[r2SCAN (our DFT code, on a learned potential's structure, mesh ang: 32)] Σ27(552) grain boundary in Mo, second form, with its roomy atom taken out: segregation energy per defect = -0.582 eV, boundary energy = 3.503 J/m²
[r2SCAN (VASP, relaxed, arrangements: 3, test path: True)] N hopping along Si¹⁺-Si¹⁺-O at a Si(111)/SiO2 interface, model B (entry 25: Si-Si 2.36 Å, Si-O-Si 134°): migration barrier = 5.51 eV
[r²SCAN] Ga-on-Si defect in atomic layer 2 (site 1, next to 4 Si atoms) of the Si/amorphous Ti0.33Si0.67 junction, sample 2: volume added by the dopant = 0.638 Å³, energy left once the dopant is taken out = 0.00015 eV, volume change left once the dopant is taken out, in size = 0.46 Å³
[CCSD(T) at the basis limit] SiH2 insertion into H3Si-OSiH3: insertion barrier = -26.32 kJ/mol, reaction energy = -215.96 kJ/mol
[LDA (CP2K, on a learned potential's structure)] Rh Σ19(331) GB (2× supercell) with co-segregated Si (interstitial site 2 and the small-volume substitutional site) and B (interstitial site 3 and the large-volume substitutional site): specific resistance = 0.95 fΩ m²
[r²SCAN] O-doped Mo Σ5(310) grain boundary (interstitial site 1, 2× cell): segregation energy per defect = -2.18 eV, boundary energy = 0.73 J/m², excess volume = 0.346 Å
[a tunnelling model on HSE06 + spin-orbit coupling] Si-site B at the junction of amorphous Ti0.50Si0.50 with Si (sample no. 7, layer 1, site no. 3, local environment: 4 Ti, 2 Si): log10 of the contact resistivity in Ω cm² = -8.71
[HSE06 + spin-orbit coupling] P for Si in plane 4 (site 2, with 1 Ge and 3 Si as neighbours) at a contact of amorphous Ti0.50(Si,Ge)0.50 on Si0.5Ge0.5, wide sample 3: segregation energy from the bulk = -0.92 eV, shift of the electron barrier = -0.341 eV
[r2SCAN (VASP)] O/Mo(1 ML)/W(110) (30 L O2 dosed at 200 K): adsorption energy of the last O atoms = -3.81 eV, mean O adsorption energy = -4.14 eV
[HSE06 (our DFT code)] oxygen adsorbed on Sc(0001) strained by +0.7%: O adsorption energy at 1/4 ML = -6.82 eV, change in work function at 1/4 ML = -0.25 eV
[r2SCAN (our DFT code, on a learned potential's structure, cutoff ev: 550, lead ang: 30, mesh ang: 40, transmission mesh ang: 220)] Ru(10-12) GB with O_i at site 1: specific resistance = 0.717 fΩ m²
[PET-MAD (a learned potential)] O_ads on V(110) (O2 dose 100 L, dosing temperature 350 K): adsorption energy of the last O atoms = -3.83 eV, mean O adsorption energy = -5.51 eV
[kinetic Monte Carlo on r2SCAN (VASP)] oxygen adsorbed on +2%-strained Ru(0001) after dosing 300 L O2 at 600 K: oxygen coverage = 0.76 ML
[r2SCAN (VASP, relaxed, k points: 4)] C in a void of the film (site 3, with 1 Ti and 2 Ge as neighbours) at a contact of amorphous Ti0.50(Si,Ge)0.50 on Si0.5Ge0.5, sample 4: segregation energy from the bulk = -1.21 eV, shift of the electron barrier = -0.013 eV, volume added by the dopant = 1.57 Å³
[BEEF-vdW (VASP)] oxygen on Co(0001), after 1.4 L of O2 at 350 K: adsorption energy of the last O atoms = -2.44 eV, mean O adsorption energy = -2.42 eV
[HSE] P migrating along the Si⁰–Si³⁺–O path at the Si(111)/SiO2 interface (model A, entry 30, Si–Si distance 2.39 Å, Si–O–Si angle 136°) under -3.1% strain: formation energy relative to the atom in crystalline Si = 1.63 eV